DFT results

FeTa2Te6 (#2) by r²SCAN+rVV10 -> formation energy -0.27 eV/atom
CuAuSeO4 (#1) by r²SCAN+rVV10 -> formation energy -0.58 eV/atom
LiAl2NbO6 (#146) by DFT-r2SCAN -> formation energy -2.99 eV/atom
ZnFeInO4 (#91) by r²SCAN+U -> formation energy -1.76 eV/atom
Mo2Mn6C3 (#164) by DFT-r2SCAN -> formation energy -0.04 eV/atom
Ba2TiSiP4 (#5) by DFT-r2SCAN -> formation energy -1.01 eV/atom
ZnMo2O5 (#156) by r²SCAN+U -> formation energy -1.86 eV/atom
GaSn2O3(BO3) (#2) by r²SCAN+rVV10 -> formation energy -2.03 eV/atom
VPd2 (#15) by DFT-r2SCAN -> formation energy -0.28 eV/atom
Mn4NiRhAlGe (#25) by DFT-r2SCAN -> formation energy -0.37 eV/atom
Ge3SiTe5 (#8) by r²SCAN+rVV10 -> formation energy 0.03 eV/atom
Cd6TeSe5 (P3m1) by r²SCAN+rVV10 -> formation energy -0.68 eV/atom
ThFe2Al3 (#65) by DFT-r2SCAN -> formation energy -0.31 eV/atom
MnCuZnP2 (C2/m) by r²SCAN+rVV10 -> formation energy -0.27 eV/atom
BaCuMgAlSe4 (#82) by r²SCAN+rVV10 -> formation energy -1.28 eV/atom
Sb2SiSe7 (P21) by r²SCAN+rVV10 -> formation energy -0.24 eV/atom
Nb5Ru4B (#11) by DFT-r2SCAN -> formation energy -0.39 eV/atom
WNiP2 (#11), treated as non-magnetic by r²SCAN+rVV10 -> formation energy -0.45 eV/atom
Hf2Mn3Ge (#166) by DFT-r2SCAN -> formation energy -0.32 eV/atom
Ni4V4SbTe7 (Pm) by r²SCAN+rVV10 -> formation energy -0.37 eV/atom
LaMnFeCrN4 (#25) by r²SCAN+rVV10 -> formation energy -0.82 eV/atom
SrFe4V2O12 (R3m) by r²SCAN+U -> formation energy -2.13 eV/atom
YCo3Ti2N4 (#12) by DFT-r2SCAN -> formation energy -1.09 eV/atom
Mg3Fe9O15N (#160) by DFT-r2SCAN -> formation energy -1.82 eV/atom
Zn7Fe2O10 (#160) by r²SCAN+U -> formation energy -1.68 eV/atom
Ni3Pd9B2 (#164) by DFT-r2SCAN -> formation energy -0.03 eV/atom
Li2GeIrO6 (#146) by DFT-r2SCAN -> formation energy -1.47 eV/atom
La2NiTcO6 (#14) by DFT-r2SCAN -> formation energy -2.67 eV/atom
TiTaBi2 (P4/nmm) by r²SCAN+rVV10 -> formation energy -0.01 eV/atom
InVTe3 (R-3m) by HSE06+D3 -> formation energy -0.53 eV/atom
chalcopyrite LiGaTe2 (I-42d) by DFT-HSE06 -> formation energy -0.76 eV/atom
BaSrCrRuO6 (P63mc) by DFT-r2SCAN -> formation energy -2.41 eV/atom